{"compound": "RhSbAs", "space_group": "P2_1/c, No. 14", "system": "vacancy on the Rh sublattice, in the growth environment that most promotes this defect", "method": "r²SCAN with HSE06 band edges", "remark": "further charges may be stable", "energy of defect formation with the Fermi level at the gap centre [eV]": 2.79}
{"compound": "BiSbTe3", "space_group": "P2/m, No. 10", "system": "Te self-interstitial, in the growth environment that most promotes this defect", "method": "r²SCAN+rVV10 with HSE06 band edges", "energy of defect formation with the Fermi level at the gap centre [eV]": 1.80}
{"compound": "silver sulfite (Ag2SO3)", "space_group": "P2_1/c, No. 14", "system": "Cd substituting for Ag, 4e position (0.37, 0.11, 0.56), grown under conditions most conducive to this defect", "method": "r²SCAN with HSE06 band edges", "energy of defect formation with the Fermi level at the gap centre [eV]": 1.90}
{"compound": "ordered Mg0.8Cd0.2S", "space_group": "I-4m2, No. 119", "system": "Cd-on-S antisite, 4f site at (0, 0.5, 0.05), at the chemical potential limit giving the lowest defect formation energy", "method": "r²SCAN with HSE06 band edges", "energy of defect formation with the Fermi level at the gap centre [eV]": 2.63}